wurtzite-phase ZnO(0001) hydroxylated to a coverage of 5.6 bridge-bonded OH per nm², reaction OH* + BuSH → SBu* + H2O (BuSH = butanethiol), 1.08 nm² of surface per supercell / rev-vdW-DF2//r2SCAN+rVV10 (remark: not checked against measurements; the polar slab has an unscreened field) / reaction energy to the adsorbed products, relative to the separated reactants: -1.78 eV / energy of the separated products relative to the separated reactants: -0.61 eV / ΔE, separated reactants → separated products, annealed surface: -0.83 eV / energy required to desorb the gaseous product: 1.18 eV
a-InGaZnO4 (low density, 5.24 g/cc), In atom (bonded to 5 O at 2.09 to 2.21 Å), pristine, quenched model 5 / LAK on r2SCAN geometries (remark: such values missed their lab check, which had only other elements; a learned potential made the glass) / QCC C_Q for In-115: 182 MHz
single HF molecule on pristine unsupported hexagonal BL SiO2, physically adsorbed / HSE06-D3(BJ) on r2SCAN+rVV10 geometries / theoretical Γ-point energy gap Eg in a supercell with 84 sheet atoms: 7.35 eV
bare Rh(111), C atom (bonded to 2 H and 2 C; C-C 1.51 to 1.52 Å) of intact adsorbed BuSH, coverage 1.01 per nm² / PBEsol ΔSCF on r2SCAN+rVV10 geometries (remark: not checked against measurements; at best metastable, as a reacted form is lower) / core-level C 1s binding-energy shift (relative to C bonded to 2 H and 2 C in gaseous BuSH, 1.52 and 1.53 Å from its heavy neighbours, after adding the adsorbate-free surface's work function): -0.75 eV
stack of monoclinic HfO2(010) between TiN(001) electrodes, interface (2) / GGA-PBEsol (remark: one small model of the interface; the same calculation in HSE06 failed its lab check) / electron Schottky barrier height at the metal/oxide interface: 0.61 eV
amorphous HfO2 with 6.7 OH per nm², reaction [C6H6N]* + MoCl5 → Cl* + [C6H6N]MoCl4 at a full inhibitor layer of aniline (bound by aniline + OH* → C6H6N* + H2O; 4.2 per nm²), 1.19 nm² cell / HSE06-D3(BJ)//r2SCAN+rVV10 (remark: not checked against measurements; one patch of a glass that a learned potential made) / reaction energy to the adsorbed products, relative to the separated reactants: -2.03 eV
vacancy-compensated Ca-doped Hf0.5Zr0.5O2 in the antipolar Pbca structure, 3.12% Ca on cation sites, 1.56% V_O on O sites, εxx = εyy = -3% referred to the polar phase's (001) plane, this phase's own lowest-energy orientation, one SQS realization, Zr16Hf15CaO63 / r2SCAN+rVV10 / ECN(Ca): 6.0 / mean interatomic distance from Ca to its bonded neighbors: 2.296 angstrom / ECN(Hf): 6.7 / mean interatomic distance from Hf to its bonded neighbors: 2.121 angstrom / ECN(Zr): 6.7 / mean interatomic distance from Zr to its bonded neighbors: 2.140 angstrom
a free-standing (101) film of 8 cation layers cut from polar orthorhombic (Pca21) ZrO2, polar axis c, at +1.5% biaxial strain, with 1 × (OH⁻ added on the positive face and H⁺ added on the negative face) per 38 Å² cell / HSE06 on r2SCAN+rVV10 geometries (remark: not checked against measurements; sensitive to the arrangement of H; the k-mesh can miss a band edge) / bulk-referenced electron affinity (positive polarization face): 2.81 eV / electron affinity χ of the negatively poled surface, referenced to the bulk conduction band minimum: 1.14 eV
ZB InP, point defect Ta_In, q = +2, without phonon-carrier scattering / HSE06 (partly with r2SCAN force constants) + T-matrix and Boltzmann transport (remark: the same calculation in r2SCAN missed its lab check on dopants that give free carriers; the defect's scattering is probably a little low; from a small supercell, whose images affect the defect strongly) / κL at 300 K with 1 × 10¹⁷ defects/cm³: 71.4 W/m·K / κL at 300 K with 1 × 10¹⁸ defects/cm³: 68.9 W/m·K / phonon contribution to the thermal conductivity at 300 K with 1 × 10¹⁹ defects per cm³: 53.3 W/m·K / phonon thermal conductivity at 300 K and a defect density of 1 × 10²⁰ cm⁻³: 24.9 W/m·K / kL (300 K, defect conc. 1e21 cm⁻³): 10.3 W/m·K
silicon (100)-(2×1) with a single fluorine on each dimer atom, etch step (*Si)2GeF2 + HF(g) → (*Si)GeF3 + *SiH (HF breaking the Ge-Si back bond; once the site has reacted with 1 F2; Ge in place of the reacting Si atom), periodic surface cell, 1.18 nm² in area / r2SCAN+rVV10 / bond length of the newly formed Ge–F bond in the product state: 1.70 angstrom / bond length of the newly formed Si–H bond in the product state: 1.49 angstrom
the reaction CH3CHO* + O* → CH3CO* + OH* on Mo(110) / rev-vdW-DF2 (remark: not checked against measurements) / ΔE of reaction with adsorbates at infinite separation: 0.55 eV
clean Ru(0001), C atom (in C4H10NSi; bonded to 2 H and C, and to 2 Ru of the surface) of reacted SiH3(NEt2) (split into C4H10NSi (on Ru) and 3 × H (on Ru)), adsorbate coverage of 0.99 per nm² / r2SCAN on r2SCAN+rVV10 geometries (remark: other products may be lower) / C Bader charge (ground state): -0.28 e / C Bader charge (core-hole state, incl. hole charge): -1.04 e / Bader electrons gained by the adsorbate upon core-hole creation (overestimates the charge transfer): 0.78
β-Si3N4, H_i-Si_N associate, charge 0, C1 but nearly Cs symmetry, local vibrational mode: the highest of 2, mainly a stretch of Si-H / PBEsol at r2SCAN's lattice / harmonic wavenumber ν̃: 2158 cm-1
amorphous In-Ga-Zn oxide (In:Ga:Zn = 2:1:2), Zn atom (bonded to 3 O; to 4 O without the defect; 1.49 Å from the defect) at an O vacancy (charge 0; the missing O was bonded to 1 In, 1 Ga and 2 Zn; nearest metals Zn at 1.5 Å, Ga at 1.7 Å, In at 1.9 Å, Zn at 2.6 Å and Zn at 3.6 Å) / LAK on r2SCAN geometries (remark: such values missed their lab check; a learned potential made the glass; the sign means little, as η is near 1) / ⁶⁷Zn quadrupole coupling constant (C_Q): 8.2 MHz
Al(CH3)2ClF* → Al(CH3)2Cl* + F* on the Al-terminated RuAl(100) surface / harmonic transition-state theory on r2SCAN+rVV10//rev-vdW-DF2 (remark: the same calculation in rev-vdW-DF2 missed its lab check on barriers) / log10 k_fwd (s⁻¹) at 200 °C: 5.4 / log10 k_fwd (s⁻¹) at 300 °C: 6.4 / log10 k_fwd (s⁻¹) at 400 °C: 7.1 / log10 of the backward rate constant in site⁻¹ s⁻¹ at 300 °C and unit coverages: 9.7
first transition state in the aqueous cleavage of the Hf-O bond of Hf(OH)3-OHf(OH)3 (a cluster model of HfO2) by oxalic acid, 3 further explicit waters, etchant at 1 mol/L, a path on which the metal first binds the new group; at this point: Hf-O forms / B3LYP-D4/C-PCM / length of the Hf–O bond to the leaving group: 2.214 angstrom / imag. freq. (abs. value): 44 cm-1 / forming Hf–O bond distance: 2.845 angstrom / ∠(forming bond, bond to LG): 63 degrees